Calculated properties

Q: What does r²SCAN+rVV10 give for a 3-layer stack of α-In2Se3 (fourfold side down) in AbBcA BaAcB AbBcA stacking (sites lettered from the bottom, anions in capitals) (remark: not checked against measurements)?
A: The magnitude of the electrostatic potential step across a lone α-In2Se3 layer on this lattice is 1.364 V.